amorphous HfO2 with 6.7 OH per nm², bis(cyclopentadienyl)dimethylhafnium adsorbed on a full inhibitor layer of bis(dimethylamino)dimethylsilane (bound by SiMe2(NMe2)2 + H* → SiC4H12N* + C2H7N; 1.7 per nm²), 1.19 nm² cell
functional: rev-vdW-DF2//r2SCAN+rVV10
remark: not checked against measurements; one patch of a glass that a learned potential made
adsorption energy for molecular (undissociated) adsorption, negative if favourable: -0.52 eV

one H2 molecule on free-standing pristine hexagonal bilayer SiO2
functional: rev-vdW-DF2 on r2SCAN+rVV10 geometries
remark: r2SCAN+rVV10 missed its lab check on the few such cases measured
physisorption binding energy Eb (negative for a bound state): -0.060 eV
potential energy at the intrapore minimum (free-gas limit taken as zero): -0.086 eV

shorted metal-ferroelectric-metal structure of Pca2_1 Hf0.5Zr0.5O2(111) with Ru(0001) as top and bottom electrodes, 6 cation planes thick, ordered alloy, hcp Ru strained to fit the film, abrupt single-domain model, polarization counted from cubic fluorite, with 1/2 O removed for each outermost cation at its top interface, polarized toward the top interface
functional: LDA on r2SCAN+rVV10 geometries
remark: not checked against measurements
out-of-plane internal field E_int in the film (positive if parallel to the polarization): -1.0 MV/cm

low-density amorphous InGaZnO4 (5.24 g/cm³), O atom (bonded to 1 In and 3 Zn; 3.35 Å from the defect) at interstitial H (charge +1; as a hydroxyl; nearest metals Ga at 2.3 Å, Zn at 2.5 Å, In at 2.6 Å, Ga at 2.8 Å and Zn at 3.4 Å)
functional: LAK on r2SCAN geometries
remark: such values missed their lab check; a learned potential made the glass; includes a lasting rearrangement of the glass
C_Q(¹⁷O): -3.30 MHz

Si–Ge bond cleavage in Si(GeH3)(OH)2-GeH3 (a cluster model of SiGe) by HF in aqueous solution, with 3 extra explicit water molecules and 1 M etchant, via an associative route
functional: PBE0-D3(BJ)/SMD//B3LYP-D4
remark: this method missed its lab check; the change with temperature is unreliable; ωB97M-V's barriers for Ge and SiGe are far above those from measured etch rates
log10 of the per-bond transition state theory rate in s⁻¹ at 80 °C in 1 M etchant: 3.2

clean Ru(0001) surface, C atom (in CH3In; bonded to 3 H and In) of reacted InMe3 (split into CH3In (on Ru) and 2 × CH3 (on Ru)), adsorption density 0.99 nm⁻²
functional: r2SCAN on r2SCAN+rVV10 geometries
remark: other products may be lower
ground-state partial charge on C from Bader analysis: -0.34 e

ferroelectric lithium metaniobate, Li-site Y
functional: DFT (r2SCAN)
number of unpaired electrons per defect of charge +2: 0.0
number of unpaired electrons per defect of charge +1: 1

SiO2 on the (110) surface of Si0.75Ge0.25 constrained in plane to the silicon lattice, Si atom (bonded to 3 O at 1.62 to 1.64 Å and 1 Si at 2.54 Å; 1.4 Å from the defect's centre; 2.2 Å into the amorphous SiO2 from the interface) at an O vacancy (charge 0; 0.9 Å into the amorphous SiO2 from the interface) in a stack
functional: r2SCAN ΔSCF on HSE06 geometries
remark: atoms' shifts narrowly missed their lab check; one small model of the interface; the frozen core made Si's shifts 12% too large in test molecules
Si 2p BE shift vs. the same atom without the defect: -0.84 eV

HCOOH on the Si(100)-(2×1):H surface, one H on every dimer atom, coverage 0.85 per nm², reacted: CH3O2 (with H from the surface, on Si)
functional: r2SCAN+rVV10
remark: not checked against measurements; other products may be lower
energy change on reactive adsorption of the gas-phase molecule (negative if exothermic): -1.14 eV

gas-phase ion-pair formation e⁻ + EtNH2 → CH2NH2⁺ + CH3⁻ + e⁻, parent molecule: ethylamine
functional: ωB97M-V//ωB97X-D3(BJ)
remark: not checked against measurements
Eth (thermochemical, 0 K): 9.65 eV

Ir in Fm-3m, randomly placed P atoms on Ir sites, 5.8 per 100 lattice sites
functional: r2SCAN on PBEsol geometries
approximate Ir share of the projected DOS at the Fermi level: 99 %
approximate P share of the projected DOS at the Fermi level: 1 %

amorphous phase of In-Ga-Zn-O with 4:1:1 cation stoichiometry, O atom (neighbours Ga at 1.88 Å (which has 4 O), In at 2.22 Å (6 O), Zn at 2.28 Å (5 O), In at 2.35 Å (6 O)), sample 3, generated by quenching, no defect introduced, smeared by 1 eV, energy axis anchored to the peak position measured for ZnO
functional: r2SCAN with a full core hole
remark: not checked against measurements; a learned potential made the glass
absolute height of the 1st of 3 peaks in the oxygen K-edge absorption spectrum: 1.23 Mb
O K-edge absorption cross section at the 2nd of 3 peaks: 0.90 Mb
maximum cross-section of the 3rd of 3 peaks in the O K-edge absorption spectrum: 0.47 Mb